First-principles data

Task: estimate the DFT-r2SCAN result for NbCuSn (Pnma).
Answer: reflectivity at 450 nm 47 %, reflectivity at 550 nm 51 %, reflectivity at 633 nm 51 % and reflectivity at 650 nm 52 %

Task: estimate the DFT-r2SCAN result for Ti<sub>4</sub>IrN<sub>2</sub> (Cmcm).
Answer: real relative permittivity (n² − k²) at 633 nm 0.42 and imaginary dielectric function ε<sub>2</sub>(633 nm) 27

Task: estimate the DFT-r2SCAN result for Ca<sub>2</sub>Ru<sub>2</sub>GeSi (P4mm).
Answer: reflectivity at 450 nm 35 %, reflectivity at 550 nm 46 %, reflectivity at 633 nm 43 % and reflectivity at 650 nm 43 %

Q: What does r²SCAN+rVV10 give for Y<sub>4</sub>Sb<sub>2</sub>PS (P2/m)?
A: The ratio of absorption cross-section to particle volume for a small sphere suspended in water at wavelengths of 400 to 700 nm is 12 μm²/μm³ and the ratio of absorption cross-section to particle volume for a small sphere suspended in water at wavelengths of 700 to 1350 nm is 7.2 μm²/μm³.